[HSE06] ordered MgS₀.₅Se₀.₅ (112̄0) (P3m1), 6.2 Å thick layer: ionisation energy = 6.67 eV